When Zr5Ga2Bi2 (Cmce) is calculated with r2SCAN meta-GGA, the σ$_{abs}$/V for a small spherical nanoparticle in water at λ = 400–700 nm is 14 μm²/μm³ and the σ$_{abs}$/V for a small spherical nanoparticle in water at λ = 700–1350 nm is 5.8 μm²/μm³.
We ran r2SCAN meta-GGA on AsTiV (Pnma, #62) and found that its σ$_{abs}$/V for a small spherical nanoparticle in water at λ = 400–700 nm is 14 μm²/μm³ and its σ$_{abs}$/V for a small spherical nanoparticle in water at λ = 700–1350 nm is 4.7 μm²/μm³.
When GeMgY (I4/mmm, #139) is calculated with r2SCAN meta-GGA, the σ$_{abs}$/V for a small spherical nanoparticle in water at λ = 400–700 nm is 14 μm²/μm³ and the σ$_{abs}$/V for a small spherical nanoparticle in water at λ = 700–1350 nm is 7.1 μm²/μm³.
When PrNi₂Sb₂ (P4/nmm) is calculated with r2SCAN meta-GGA, the σ$_{abs}$/V for a small spherical nanoparticle in water at λ = 400–700 nm is 17 μm²/μm³ and the σ$_{abs}$/V for a small spherical nanoparticle in water at λ = 700–1350 nm is 6.5 μm²/μm³.
When Ga$_{2}$InIr$_{2}$ (P4/mbm, #127) is calculated with r2SCAN meta-GGA, the σ$_{abs}$/V for a small spherical nanoparticle in water at λ = 400–700 nm is 15 μm²/μm³ and the σ$_{abs}$/V for a small spherical nanoparticle in water at λ = 700–1350 nm is 4.8 μm²/μm³.
We ran r2SCAN meta-GGA on Mg2NbRh3 (P4/mmm) and found that its σ$_{abs}$/V for a small spherical nanoparticle in water at λ = 400–700 nm is 14 μm²/μm³ and its σ$_{abs}$/V for a small spherical nanoparticle in water at λ = 700–1350 nm is 4.6 μm²/μm³.
We ran r2SCAN meta-GGA on BNi$_{2}$Rh$_{4}$Sc$_{2}$ (I4/mmm, #139) and found that its σ$_{abs}$/V for a small spherical nanoparticle in water at λ = 400–700 nm is 11 μm²/μm³ and its σ$_{abs}$/V for a small spherical nanoparticle in water at λ = 700–1350 nm is 4.7 μm²/μm³.
We ran r2SCAN meta-GGA on Ag$_{2}$AlCaGa (Imm2, #44) and found that its σ$_{abs}$/V for a small spherical nanoparticle in water at λ = 400–700 nm is 25 μm²/μm³ and its σ$_{abs}$/V for a small spherical nanoparticle in water at λ = 700–1350 nm is 5.5 μm²/μm³.
When Co$_{5}$Mn (P4/mmm, #123) is calculated with r2SCAN meta-GGA, the σ$_{abs}$/V for a small spherical nanoparticle in water at λ = 400–700 nm is 14 μm²/μm³ and the σ$_{abs}$/V for a small spherical nanoparticle in water at λ = 700–1350 nm is 5.5 μm²/μm³.
When MoTaW (I4mm, #107) is calculated with r2SCAN meta-GGA, the σ$_{abs}$/V for a small spherical nanoparticle in water at λ = 400–700 nm is 11 μm²/μm³ and the σ$_{abs}$/V for a small spherical nanoparticle in water at λ = 700–1350 nm is 4.2 μm²/μm³.
We ran r2SCAN meta-GGA on NSc$_{4}$Si$_{2}$ (I4/mmm, #139) and found that its σ$_{abs}$/V for a small spherical nanoparticle in water at λ = 400–700 nm is 16 μm²/μm³ and its σ$_{abs}$/V for a small spherical nanoparticle in water at λ = 700–1350 nm is 5.7 μm²/μm³.
When BaMg2PtIn (I4mm) is calculated with r2SCAN meta-GGA, the σ$_{abs}$/V for a small spherical nanoparticle in water at λ = 400–700 nm is 29 μm²/μm³ and the σ$_{abs}$/V for a small spherical nanoparticle in water at λ = 700–1350 nm is 5.0 μm²/μm³.
When Pt6Cu5In (P2/m) is calculated with r2SCAN meta-GGA, the σ$_{abs}$/V for a small spherical nanoparticle in water at λ = 400–700 nm is 17 μm²/μm³ and the σ$_{abs}$/V for a small spherical nanoparticle in water at λ = 700–1350 nm is 4.7 μm²/μm³.
When NbMo (Pm-3m) is calculated with r2SCAN meta-GGA, the σ$_{abs}$/V for a small spherical nanoparticle in water at λ = 400–700 nm is 12 μm²/μm³ and the σ$_{abs}$/V for a small spherical nanoparticle in water at λ = 700–1350 nm is 3.8 μm²/μm³.
When CuNiPdZn (F$\bar{4}$3m, #216) is calculated with r2SCAN meta-GGA, the σ$_{abs}$/V for a small spherical nanoparticle in water at λ = 400–700 nm is 19 μm²/μm³ and the σ$_{abs}$/V for a small spherical nanoparticle in water at λ = 700–1350 nm is 4.9 μm²/μm³.
When GaLaNi$_{3}$ (Imma, #74) is calculated with r2SCAN meta-GGA, the σ$_{abs}$/V for a small spherical nanoparticle in water at λ = 400–700 nm is 19 μm²/μm³ and the σ$_{abs}$/V for a small spherical nanoparticle in water at λ = 700–1350 nm is 4.1 μm²/μm³.